{"compound": "TaPtCu", "space_group": "P-6m2", "method": "EAM (force field)", "elastic stiffness constant C44 [GPa]": 21.90, "polycrystalline Poisson's ratio ν (Hill average)": 0.392, "longitudinal wave velocity of the polycrystalline aggregate [km s⁻¹]": 3.567, "v_t (polycrystal) [km s⁻¹]": 1.502, "Debye temperature from elastic constants [K]": 205.1}
{"compound": "CsRb4AgO2Te", "space_group": "P4/mmm", "method": "GAM", "elastic stiffness constant C44 [GPa]": 1.93, "Γ-point frequency of the computational cell's topmost phonon branch [1/cm]": 450.3, "ΔE_mix vs. P4/mmm Cs5AgO2Te and P4/mmm Rb5AgO2Te [meV/atom]": 2.446, "polycrystalline Poisson's ratio ν (Hill average)": 0.364, "longitudinal wave velocity of the polycrystalline aggregate [km s⁻¹]": 2.626, "v_t (polycrystal) [km s⁻¹]": 1.215}
{"compound": "InAl3Sb2As2", "space_group": "R3m", "method": "vdW-DF2", "elastic stiffness constant C44 [GPa]": 23.69, "polycrystalline Poisson's ratio ν (Hill average)": 0.239, "empirical Vickers hardness estimate [GPa]": 4.045, "longitudinal wave velocity of the polycrystalline aggregate [km s⁻¹]": 4.400, "v_t (polycrystal) [km s⁻¹]": 2.577, "Debye temperature from elastic constants [K]": 272.8}
{"compound": "InGeBiS", "space_group": "P3m1", "method": "PET-OMAD-S+D3(BJ) (machine-learned potential)", "elastic stiffness constant C44 [GPa]": 20.71, "polycrystalline Poisson's ratio ν (Hill average)": 0.295}
{"compound": "In4AlAs4Sb", "space_group": "R3m", "method": "DFT-PBEsol", "elastic stiffness constant C44 [GPa]": 22.64, "polycrystalline Poisson's ratio ν (Hill average)": 0.300, "empirical Vickers hardness estimate [GPa]": 3.784, "longitudinal wave velocity of the polycrystalline aggregate [km s⁻¹]": 4.060, "v_t (polycrystal) [km s⁻¹]": 2.169, "Debye temperature from elastic constants [K]": 236.7}
{"compound": "Cd2Hg4STe5", "space_group": "P3m1", "method": "SOGGA", "elastic stiffness constant C44 [GPa]": 12.11, "polycrystalline Poisson's ratio ν (Hill average)": 0.361, "longitudinal wave velocity of the polycrystalline aggregate [km s⁻¹]": 2.946, "v_t (polycrystal) [km s⁻¹]": 1.375, "Debye temperature from elastic constants [K]": 144.6}
{"compound": "Cd3MgTe4", "space_group": "P-4m2", "method": "PET-OMAD-S (machine-learned potential)", "elastic stiffness constant C44 [GPa]": 17.26, "polycrystalline Poisson's ratio ν (Hill average)": 0.357, "longitudinal wave velocity of the polycrystalline aggregate [km s⁻¹]": 3.221, "v_t (polycrystal) [km s⁻¹]": 1.519, "Debye temperature from elastic constants [K]": 157.1}
{"compound": "ordered HgS0.2Se0.8", "space_group": "I-4", "method": "DFT-PBEsol", "elastic stiffness constant C44 [GPa]": 22.48, "polycrystalline Poisson's ratio ν (Hill average)": 0.374, "longitudinal wave velocity of the polycrystalline aggregate [km s⁻¹]": 3.016, "v_t (polycrystal) [km s⁻¹]": 1.354, "Debye temperature from elastic constants [K]": 149.6}